First-principles data

We ran DD-RSH-CAM on interstitial Cl in wurtzite GaN (P63mc) (remark: a lower state may be missing; this method missed its lab check) and found that its transition level above valence band (+1/-1) is 3.01 eV and its transition level below conduction band (+1/-1) is 0.62 eV.

We ran r²SCAN on P on O's site in monoclinic HfO2 (P21/c) (on the O site with 3 Hf neighbours at a mean 2.08 Å, net spin 0 μB at charge +3 and 1 μB at charge +2, in a metastable form at charge +3) (remark: it has rearranged away from the named sites; one charge is never the lowest (negative U); this method missed its lab check) and found that its transition level above valence band (+3/+2) is 2.17 eV and its transition level below conduction band (+3/+2) is 2.42 eV.

When an extra Cu atom in amorphous Al2SiO5 (mean over cells' lowest sites) is calculated with PBEsol on r²SCAN geometries (remark: not checked against measurements; a learned potential made the glass), the transition level above valence band (+2/+1) is 0.28 eV and the transition level above valence band (+1/-1) is 3.02 eV.

When a defect pair of aluminum substituting for silicon and oxygen at an interstitial site (Al_Si–O_i) in β-Si3N4 (in its lowest form at each charge) is calculated with HSE (remark: not checked against measurements), the transition level above valence band (+1/0) is 0.06 eV, the pressure coefficient of the transition level's height above the valence band (+1/0) is -3 meV/GPa and the pressure coefficient of the transition level's depth below the conduction band (+1/0) is 17 meV/GPa.

When Ga on Dy's site in Dy2O3 (Ia-3) (on the 8a site with 6 O neighbours at a mean 2.28 Å) is calculated with HSE (remark: the carriers may be the host's own; a charge may not be stable; the host's gap may be too narrow; 4f levels left out), the transition level above valence band (+2/0) is 0.60 eV and the transition level below conduction band (+2/0) is 4.88 eV.

We ran HSE06 on r²SCAN geometries on a single Cu impurity atom in amorphous BN with sp² bonding (mean over cells' lowest sites) (remark: not checked against measurements; the glass is a bond-switching model; the guest binds to a flaw of the glass in some cells; a charge between them is left out, as it didn't stay on the guest) and found that its transition level above valence band (+1/-1) is 2.30 eV.

When carbon substituting for oxygen (C_O) in beta-Ga2O3 (on the O site with 4 Ga neighbours at a mean 2.01 Å, net spin 1 μB at charge -1 and 0 μB at charge -2, in a metastable form at charge -1) is calculated with HISS (remark: this method missed its lab check), the transition level above valence band (-1/-2) is 3.98 eV and the transition level below conduction band (-1/-2) is 1.41 eV.

When Al interstitial in a-Zn2SiO4 (mean over cells' lowest sites) is calculated with HSE06 on r²SCAN geometries (remark: not checked against measurements; a learned potential made the glass; charge or spin leaves the guest in some cells; a charge between them is left out, as it didn't stay on the guest), the transition level above valence band (+3/+1) is 3.18 eV.

When cobalt substituting for silicon (Co_Si) in 4H-SiC (P63mc) (in its lowest form at each charge) is calculated with HSEsol (remark: the spin is unsure; not checked against measurements), the transition level above valence band (0/-1) is 1.34 eV, the pressure coefficient of the transition level's height above the valence band (0/-1) is 16 meV/GPa and the pressure coefficient of the transition level's depth below the conduction band (0/-1) is -14 meV/GPa.

When phosphorus substituting for fluorine (P_F) in rhombohedral YOF is calculated with HSE (remark: an unsure finite-size correction; the host's gap may be too narrow), the transition level above valence band (+6/+4) is 2.40 eV and the transition level below conduction band (+6/+4) is 4.23 eV.

When silver substituting for gallium (Ag_Ga) in rhombohedral ZnInGaO4 (R3m) is calculated with G₀W₀@r²SCAN + r²SCAN relaxation energies (remark: less sure for a partly filled d or f shell; the host's gap may be too narrow; not converged with the cell's size; not checked against measurements), the transition level above valence band (0/-1) is 2.06 eV.

We ran dielectric-dependent range-separated hybrid r²SCAN on substitutional defect Mg_Sn in an unsupported 1T-SnSe2 sheet one monolayer thick (remark: one charge is never the lowest in HSE06 (negative U); such values missed their lab check) and found that its transition level above valence band (+2/+1) is 0.56 eV, its transition level below conduction band (+2/+1) is 1.81 eV, its transition level relative to the vacuum level (+2/+1) is -6.49 eV, its transition level above valence band (+1/0) is 0.55 eV, its transition level below conduction band (+1/0) is 1.81 eV and its transition level relative to the vacuum level (+1/0) is -6.49 eV.

We ran r²SCAN+rVV10 + SOC on Ga on W's site in free-standing monolayer 2H-WSe2 (remark: such values missed their lab check) and found that its transition level above valence band (-1/-2) is 1.56 eV, its transition level below conduction band (-1/-2) is -0.14 eV and its transition level relative to the vacuum level (-1/-2) is -3.53 eV.

When S on Mo's site in free-standing monolayer MoSSe (Janus 2H) is calculated with dielectric-dependent range-separated hybrid r²SCAN (remark: such values missed their lab check), the transition level above valence band (+1/0) is 0.54 eV, the transition level below conduction band (+1/0) is 2.05 eV, the transition level relative to the vacuum level (+1/0) is -5.79 eV, the transition level above valence band (0/-1) is 1.67 eV, the transition level below conduction band (0/-1) is 0.92 eV and the transition level relative to the vacuum level (0/-1) is -4.67 eV.

When aluminum substituting for lead (Al_Pb) in tetragonal PbTiO3 (P4mm) is calculated with DD-RSH-CAM (remark: this method missed its lab check), the transition level above valence band (+1/0) is 2.84 eV and the transition level below conduction band (+1/0) is 1.04 eV.

We ran HSE on phosphorus substituting for oxygen (P_O) in tetragonal HfSiO4 (I41/amd) (remark: the host's gap may be too narrow; not checked against measurements) and found that its transition level above valence band (+3/+1) is 2.87 eV, its transition level below conduction band (+3/+1) is 4.35 eV, its transition level above valence band (+1/0) is 3.50 eV, its transition level below conduction band (+1/0) is 3.72 eV, its transition level above valence band (0/-1) is 4.05 eV and its transition level below conduction band (0/-1) is 3.16 eV.

When an adatom of H on free-standing monolayer PdSe2 (pentagonal) is calculated with rev-vdW-DF2 (remark: such values missed their lab check), the transition level above valence band (+1/0) is 0.23 eV, the transition level below conduction band (+1/0) is 1.17 eV, the transition level relative to the vacuum level (+1/0) is -5.37 eV, the transition level above valence band (0/-1) is 0.92 eV, the transition level below conduction band (0/-1) is 0.47 eV and the transition level relative to the vacuum level (0/-1) is -4.68 eV.

When antimony substituting for aluminum (Sb_Al) in sapphire (Al2O3) is calculated with HSE (remark: the host's gap may be too narrow), the transition level above valence band (+2/0) is 4.18 eV, the transition level below conduction band (+2/0) is 3.93 eV, the transition level above valence band (-2/-4) is 7.79 eV and the transition level below conduction band (-2/-4) is 0.32 eV.

We ran r²SCAN with HSE06 band edges on substitutional hydrogen (H_Ge) in diamond-cubic Ge (Fd-3m) (remark: an unsure finite-size correction; a charge may not be stable; spin-orbit coupling matters here, and is left out; a less sure level; this method missed its lab check) and found that its transition level above valence band (-2/-3) is 0.66 eV and its transition level below conduction band (-2/-3) is 0.10 eV.

We ran dielectric-dependent range-separated hybrid r²SCAN on ruthenium atom replacing molybdenum in a free-standing 2H-MoTe2 monolayer (remark: a charge is only barely stable; such values missed their lab check) and found that its transition level above valence band (+2/+1) is 0.05 eV, its transition level below conduction band (+2/+1) is 1.86 eV and its transition level relative to the vacuum level (+2/+1) is -5.35 eV.

We ran HSE on an adatom of Sn on free-standing puckered monolayer SnS (remark: an unsure charge correction; such values missed their lab check) and found that its transition level above valence band (-1/-2) is 2.00 eV, its transition level below conduction band (-1/-2) is 0.23 eV and its transition level relative to the vacuum level (-1/-2) is -3.21 eV.

When Ga on Mo's site in 2H-MoS2 (P63/mmc) is calculated with G₀W₀@r²SCAN + r²SCAN+rVV10 relaxation energies (remark: a charge may not be stable; a lower state may be missing; a doubtful quasiparticle; not converged with the cell's size; not checked against measurements), the transition level above valence band (-2/-3) is 1.57 eV.

When a defect pair of substitutional arsenic and substitutional nitrogen (As_C–N_C) in cubic diamond (C) (in its lowest form at each charge) is calculated with HSE (remark: the pair may not be bound), the transition level above valence band (+2/+1) is 2.36 eV, the pressure coefficient of the transition level's height above the valence band (+2/+1) is 10 meV/GPa and the pressure coefficient of the transition level's depth below the conduction band (+2/+1) is -5 meV/GPa.

We ran r²SCAN with HSE06 band edges on chromium substituting for silicon (Cr_Si) in α-quartz SiO2 (P3221) (remark: less sure for a partly filled d or f shell; the host's gap may be too narrow; this method missed its lab check) and found that its transition level above valence band (+1/0) is 2.13 eV, its transition level below conduction band (+1/0) is 5.67 eV, its transition level above valence band (0/-1) is 5.09 eV and its transition level below conduction band (0/-1) is 2.70 eV.